First-principles data

Calculations on imidazole adsorbed on methylated amorphous SiO₂ as a model for SiOCH, with 2.8 Si–CH₃ nm⁻² and 1.4 OH nm⁻² (1.45 nm² cell) with transition-state theory on rev-vdW-DF2//r2SCAN+rVV10 (remark: not checked against measurements; one patch of a glass that a learned potential made; the slab may have a lower form) yield a Arrhenius activation energy of molecular desorption (250 °C) of 0.94 eV, a log10 of the rate constant of molecular desorption in s⁻¹ (150 °C) of 6.3, a log10 of the rate constant of molecular desorption in s⁻¹ (250 °C) of 8.4, a log10 of the rate constant of molecular desorption in s⁻¹ (350 °C) of 9.9 and a log10 of the rate constant of molecular desorption in s⁻¹ (450 °C) of 10.9.

Calculations on tetraisopropoxohafnium adsorbed on Cu₂O(100) with 5.6 bridging OH/nm² (model of native copper oxide) (1.43 nm² cell) with transition-state theory on r2SCAN+rVV10 (remark: not checked against measurements; crowded by its periodic images; includes a rearrangement of the surface) yield a Arrhenius activation energy of molecular desorption (250 °C) of 1.87 eV, a log10 of the prefactor of molecular desorption in s⁻¹ (250 °C) of 22.6, a log10 of the rate constant of molecular desorption in s⁻¹ (150 °C) of 0.3, a log10 of the rate constant of molecular desorption in s⁻¹ (250 °C) of 4.6, a log10 of the rate constant of molecular desorption in s⁻¹ (350 °C) of 7.4 and a log10 of the rate constant of molecular desorption in s⁻¹ (450 °C) of 9.5.

With transition-state theory on HSE06-D3(BJ)//r2SCAN+rVV10, we obtain for tetrakis(dimethylamido)hafnium adsorbed on a full inhibitor layer of 3-hexyne (bound by hexyne + H* → C6H11*; 2.7 per nm²), less one molecule per cell, on amorphous TiO2 with 4.1 OH per nm² (1.46 nm² cell) (remark: not checked against measurements; it binds more strongly between the inhibitors; one patch of a glass that a learned potential made; rates may be too high at low temperature; with estimated vibrations) a Arrhenius activation energy of molecular desorption (250 °C) of 0.82 eV, a log10 of the rate constant of molecular desorption in s⁻¹ (150 °C) of 9.3, a log10 of the rate constant of molecular desorption in s⁻¹ (250 °C) of 11.2 and a log10 of the rate constant of molecular desorption in s⁻¹ (350 °C) of 12.5.

With transition-state theory on ωB97M-V//r2SCAN+rVV10, we obtain for tetrakis(dimethylamido)hafnium adsorbed on a full inhibitor layer of pyrrole (bound by pyrrole + OH* → C4H4N* + H2O; 3.3 per nm²) on a-HfO₂ with an OH site density of 6.7 sites/nm² (1.19 nm² cell) (remark: not checked against measurements; one patch of a glass that a learned potential made; with estimated vibrations) a Arrhenius activation energy of molecular desorption (250 °C) of 1.02 eV, a log10 of the rate constant of molecular desorption in s⁻¹ (150 °C) of 7.0, a log10 of the rate constant of molecular desorption in s⁻¹ (250 °C) of 9.3 and a log10 of the rate constant of molecular desorption in s⁻¹ (350 °C) of 10.9.